DFT results

At the r2SCAN level, CdCu<sub>4</sub>Zr<sub>3</sub> (P4/mmm, no. 123) shows a maximum on-site magnetic moment of 0.43 μB, a magnetisation μ<sub>0M</sub> of 0.00 T, an absolute spin polarisation at the Fermi level of 0.0 % and a magnetic energy difference ΔE = E<sub>other</sub> − E<sub>FM</sub> (lowest-energy other order) of -2.3 meV per magnetic atom.
At the r2SCAN level, AlLiH<sub>4</sub> (P-42c, no. 112) shows a formation enthalpy of -0.16 eV per atom. Experiment gives AlLiH4 (P21/c) a formation enthalpy of -116.3 kJ/mol, or -0.2009 eV/atom (298.15 K).